crystal & symmetry & system & method & remark & result \\
\hline
thermal ALD of molybdenum on Mo(110) with MoO$_2$Cl$_2$ as the precursor, followed by CH$_3$CH$_2$I and then H$_2$ & - & doses: 10 Pa for 2 s then 100 Pa for 10 s then 100 Pa for 10 s, with 5 s purges & a mean-field microkinetic model on r²SCAN+rVV10//rev-vdW-DF2 (worse than guessing on published processes) & this model missed its lab check; saturation is unsure, as dense layers rebuild the surface; no growth of Mo; that may be false, as this functional puts deposition too far uphill & net number of Mo atoms deposited per unit area per cycle at 200 °C 0.00 atoms/nm² \\
nitrogen on the oxygen site with added hydrogen near the interface of a-HfO$_2$ on a-InGaZn$_4$O$_7$ & - & 2.7 Å into the amorphous InGaZn4O7 from interface 1 & HSE06 & one site in one model; shallow levels aren't counted; the passivant doesn't stay bonded at the defect; includes a wider rearrangement of the stack & most stable defect charge state with the Fermi energy at the amorphous InGaZn$_4$O$_7$ valence-band edge 4 e; stable charge q with the Fermi energy at the amorphous InGaZn$_4$O$_7$ conduction-band edge 0.00 e \\
Si(100)-(2×1):OH,H (1 OH + 1 H per dimer, all OH on one side of the row) & - & reaction O-H* + BCl3 → O-BCl2* + HCl (first ligand exchange), 1.18 nm² cell & r²SCAN+rVV10 & - & TS bond length of the new H-Cl bond 1.77 angstrom; TS bond length of the new B-O bond 1.46 angstrom; TS bond length of the scissile O-H bond 1.07 angstrom; TS bond length of the scissile B-Cl bond 2.49 angstrom; lower limit on ν$_i$ of the TS imaginary mode 381 cm⁻¹ \\
elementary step CH$_2$C(CH)O* + O* → CH$_2$C(C)O* + OH* on Ru(0001) & - & - & optB88-vdW//rev-vdW-DF2 & not checked against measurements & reaction energy with each species adsorbed separately 0.47 eV \\
SiOCH model surface of methylated a-SiO$_2$ (2.8 Si-CH$_3$/nm², 1.4 OH/nm²) & - & RuO4 adsorbed on a full inhibitor layer of butyl(dimethylamino)dimethylsilane (bound by SiMe2(nBu)(NMe2) + H* → SiC6H15* + C2H7N; 0.7 per nm²), 1.45 nm² cell, gas at 10 Pa & transition-state theory on optB88-vdW//r²SCAN+rVV10 & not checked against measurements; one patch of a glass that a learned potential made; the slab may have a lower form; with estimated vibrations & log10 θ$_{mol}$,eq (fractional, non-reactive) at 250 °C -6.9 \\
isolated neutral S–Bi atom pair & - & lowest electronic state found, relative to the separate atoms & scalar-relativistic CCSD(T) & not checked against measurements & E$_{int}$ at R = 0.4 Å 3692.6 eV; E$_{int}$ at R = 0.45 Å 2637.1 eV; E$_{int}$ at R = 0.6 Å 1107.1 eV; E$_{int}$ at R = 0.7 Å 664.1 eV; E$_{int}$ at R = 0.8 Å 405.7 eV; E$_{int}$ at R = 0.9 Å 255.1 eV \\
surface reaction AlBr$_2$Cl* → AlBr$_2$* + Cl* on the Al-terminated γ-TiAl(110) surface & - & - & r²SCAN+rVV10//rev-vdW-DF2 & this method puts whole depositions too far uphill; the slab's lower magnetic state isn't used & reaction energy with each species adsorbed separately 0.15 eV \\
NH$_3$* dissociation to NH$_2$* and H* on Ir(111) with 1.2 preadsorbed methylcyclopentadienyl groups per nm² & - & 1.61 nm² cell & optB88-vdW//rev-vdW-DF2 & the same calculation in rev-vdW-DF2 missed its lab check on clean surfaces' barriers; any barrier to entering the layer is left out & apparent activation energy relative to the gas-phase reactant 0.19 eV \\
Br-loss channel forming IrClBr$_2$⁻ in DEA to gaseous IrClBr$_3$ & - & - & CCSD(T)//ωB97X-D3(BJ) & not checked against measurements; a ground state's spin is unsure & thermodynamic threshold energy at 0 K -1.72 eV \\
amorphous HfO$_2$ surface with OH at an areal density of 6.7 nm⁻² & - & surface Hf atom (bonded to 6 O, and to O of the adsorbate; 3.0 Å below the adsorbate-free surface's top heavy atom) beside intact adsorbed H2O2, coverage 0.84 per nm² & r²SCAN+rVV10 & one small patch, and a learned potential made the glass & min. Hf-O bond distance 2.03 angstrom; maximum Hf–O bond length 2.38 angstrom; d(Hf–O_ads) 2.38 angstrom \\
GaInO$_4$Zn & P2/m, no. 10 & $\mathrm{Si_{Ga}}$–$\mathrm{N_{O}}$ pair, Ga and Zn ordered in rows, charge 0, C1 symmetry, local vibrational mode: the 4th highest of 4 & r2SCAN & - & normalized kinetic energy distribution (KED) weight in the mode for a neighboring O atom 1.68 Å away from the defect's Si 0.44; fraction of the mode's kinetic energy localized on the defect's Si atom 0.30; normalized kinetic energy distribution (KED) weight in the mode for a neighboring O atom 1.69 Å away from the defect's Si 0.09; normalized kinetic energy distribution (KED) weight in the mode for a neighboring O atom 1.66 Å away from the defect's Si 0.05; fraction of the mode's kinetic energy localized on the defect's N atom 0.03 \\
gaseous InMe2(dmae) & - & name: (2-dimethylaminoethoxo)dimethylindium & B2GP-PLYP-D3(BJ)//ωB97X-D3(BJ) & not checked against measurements; the ion is at best metastable & VDE (rearranged anion) 1.51 eV \\